1. bare silicon (001) surface with a 2×1 reconstruction, band of the Si-Si stretch of SiH2 bonded to Cl and Si (mixed with the motion of the slab's own bonds; one mode per cell) at the reacting site after the step SiH3Cl(g) → SiH2Cl* + H* (at the two atoms of one dimer (bare Si and bare Si)), A_cell = 2.4 nm²: PBEsol (remark: not checked against measurements; the product may have lower forms; rough, from few k-points) IR intensity per cell summed over both in-plane directions 2.5 km/mol